Calculated properties

DFT-PBEsol run on HfPtGe (space group P31m), neutral H interstitial, 27-atom cell, from the pure elements finished: formation energy = 0.35 eV
r²SCAN+rVV10 run on ZnS (zinc sulfide) (space group P3m1), arsenic substituting for zinc (site 1 of 8), 1 out of 24 (remark: doubtful: it includes the strain energy of another functional's geometry) finished: substitution energy = 4.33 eV